Calculated properties

| Compound | Space group | Case | Method | Lattice thermal conductivity along the most conductive direction at 300 K from the Boltzmann transport equation with HSE06 [W/m-K] | Orientation-averaged phonon thermal conductivity at 300 K excluding phonon-isotope scattering (BTE with the HSE06 hybrid functional) [W/m-K] | Four-phonon scattering rate normalized to the total rate for heat-carrying phonons at 300 K (BTE at the HSE06 level) [%] | Phonon mean-free-path at a normalised accumulated thermal conductivity of 0.5 at 300 K (Peierls–Boltzmann equation, HSE06) [nm] | Lattice thermal conductivity κ_a at 300 K (Boltzmann transport, HSE06 hybrid functional) [W/m-K] | Lattice thermal conductivity κ_b at 300 K from HSE06 BTE calculations [W/m-K] |
|---|---|---|---|---|---|---|---|---|---|
| CuZn2GaS4 | I-4, #82 | temperature: 300 | HSE06 hybrid DFT | 14.58 | 14.78 | 14.0 | 305.7 | 14.55 | 14.55 |
| Na2ZnPtO4 | P2/c, #13 | temperature: 300 | HSE06 hybrid DFT | 9.28 | 6.38 | 7.4 | 28.7 | 4.83 | 5.54 |